Calculated properties

Compound; Case; Method; Remark; Initial-state O 1s binding-energy shift (relative to its element's mean in the defect-free film) [eV]; Initial-state O 1s binding-energy shift (relative to the same atom without the defect) [eV]
amorphous In-Zn oxide (In:Zn = 2:1); "O atom (bonded to 3 In; 2.96 Å from the defect) at an O vacancy (charge 0; the missing O was bonded to 3 In; nearest metals In at 1.7 Å, In at 1.8 Å, In at 2.8 Å, In at 3.3 Å and In at 3.7 Å)"; r2SCAN meta-GGA; "not checked against measurements; a learned potential made the glass; with the core hole its sign may differ"; -0.46; -0.07